First-principles data

1. LaB2C2 (P4/mbm), +1% biaxial strain in the (001) plane: PET-OMat-S (machine-learned potential) E_strained − E_unstrained 3.928 meV atom⁻¹, avg. in-plane stress (+ = tension) 5.310 GPa
2. Sn2GeC (I212121), +3.6% biaxial strain in the (001) plane, other dimensions held: GGA-PBEsol E_strained − E_unstrained 27.23 meV atom⁻¹, avg. in-plane stress (+ = tension) 5.486 GPa
3. tetragonal FeCo₆Pt (P4/mmm), -0.75% biaxial strain in the (110) plane: EAM (force field) E_strained − E_unstrained 1.021 meV atom⁻¹, avg. in-plane stress (+ = tension) -1.904 GPa
4. rhombohedral SrFe₂HfO₆ (R3), +1% biaxial strain in the (0001) plane: MACE-MPA-0 (machine-learned potential) E_strained − E_unstrained 2.241 meV atom⁻¹, avg. in-plane stress (+ = tension) 2.917 GPa
5. monoclinic ordered In₀.₇₅Al₀.₂₅As (Cm), -1.5% biaxial strain in the (001) plane: GGA-PBEsol E_strained − E_unstrained 4.081 meV atom⁻¹, avg. in-plane stress (+ = tension) -1.535 GPa
6. Ni6GaAl (P4/mmm), +2% biaxial strain in the (001) plane: PET-OMat-S (machine-learned potential) E_strained − E_unstrained 4.955 meV atom⁻¹, avg. in-plane stress (+ = tension) 3.333 GPa
7. orthorhombic ordered InTe₀.₅S₀.₅ (Ima2), +2.25% shear strain between [100] and [010]: GGA-PBE E_strained − E_unstrained 0.462 meV atom⁻¹, σ_shear 0.215 GPa
8. rhombohedral ordered CdSe₀.₅Te₀.₅ (R3m), +1.5% biaxial strain in the (0001) plane: vdW-DF2 E_strained − E_unstrained 2.747 meV atom⁻¹, avg. in-plane stress (+ = tension) 0.807 GPa
9. trigonal WMoS₂Se₂ (P3m1), -2% biaxial strain in the (0001) plane: PET-OMat-S+D3(BJ) (machine-learned potential) E_strained − E_unstrained 11.60 meV atom⁻¹, avg. in-plane stress (+ = tension) -5.160 GPa
10. cubic Cs₂LiSbI₆ (Fm3̄m), -1.5% biaxial strain in the (001) plane: SevenNet-0 (machine-learned potential) E_strained − E_unstrained 1.350 meV atom⁻¹, avg. in-plane stress (+ = tension) -0.341 GPa
11. hexagonal AgAl (P6̄m2), +1.6% uniaxial strain along [0001]: GGA-PBEsol (remark: doubtful) E_strained − E_unstrained 1.935 meV atom⁻¹
12. hexagonal Nb₃Co₃Ge₂Si (P6̄2m), -3% biaxial strain in the (10-10) plane: PET-OMat-S (machine-learned potential) E_strained − E_unstrained 25.67 meV atom⁻¹, avg. in-plane stress (+ = tension) -10.22 GPa
13. monoclinic ordered Sn₀.₅Si₀.₅O₂ (P2), +3% uniaxial strain along [100]: GGA-PBEsol E_strained − E_unstrained 2.600 meV atom⁻¹, uniaxial stress (tension positive) 2.054 GPa
14. hexagonal La₂O₃, +3% biaxial strain in the (0001) plane, other dimensions held: PW91 E_strained − E_unstrained 27.70 meV atom⁻¹, avg. in-plane stress (+ = tension) 8.123 GPa
15. orthorhombic HfWO₅ (Pmn2₁), -1.5% uniaxial strain along [100], other dimensions held: SevenNet-0+D3(BJ) (machine-learned potential) E_strained − E_unstrained 3.226 meV atom⁻¹, uniaxial stress (tension positive) -4.849 GPa
16. orthorhombic ZrO₂ (Pca2₁), +3% biaxial strain in the (100) plane: PET-MAD-S 1.6+D3(BJ) (machine-learned potential) E_strained − E_unstrained 26.67 meV atom⁻¹, avg. in-plane stress (+ = tension) 12.60 GPa
17. monoclinic HfSSe (P2/m), +0.5% uniaxial strain along [001]: PET-OMat-S+D3(BJ) (machine-learned potential) E_strained − E_unstrained 0.212 meV atom⁻¹, uniaxial stress (tension positive) 0.601 GPa
18. monoclinic WO₃ (P2₁/c), -1% uniaxial strain along [010]: PET-MAD-S 1.6 (machine-learned potential) E_strained − E_unstrained 0.461 meV atom⁻¹, uniaxial stress (tension positive) -1.266 GPa
19. cuprite Cu₂O, +2.4% biaxial strain in the (111) plane: GGA-PBE E_strained − E_unstrained 2.364 meV atom⁻¹
20. trigonal ordered ZnS₀.₅Se₀.₅ (P3m1), +3% biaxial strain in the (11-20) plane, other dimensions held: Stillinger-Weber (force field) E_strained − E_unstrained 21.01 meV atom⁻¹, avg. in-plane stress (+ = tension) 4.980 GPa
21. AlB3Sb4 (P-43m), +4.5% shear strain between [001] and [110]: CHGNet 0.3.0 (machine-learned potential) E_strained − E_unstrained 1.274 meV atom⁻¹, σ_shear 0.577 GPa
22. HfPtS4 (P2/m), +0.75% biaxial strain in the (100) plane: DFT-LDA E_strained − E_unstrained 0.948 meV atom⁻¹, avg. in-plane stress (+ = tension) 1.134 GPa
23. orthorhombic H₂HgSnO₄ (Pmc2₁), +1% biaxial strain in the (001) plane: SevenNet-0 (machine-learned potential) E_strained − E_unstrained 1.019 meV atom⁻¹, avg. in-plane stress (+ = tension) 1.411 GPa
24. cubic CdZnGa₄O₈ (F4̄3m), +2.4% uniaxial strain along [110]: GFN1-xTB (tight binding) E_strained − E_unstrained 1.731 meV atom⁻¹, uniaxial stress (tension positive) 1.897 GPa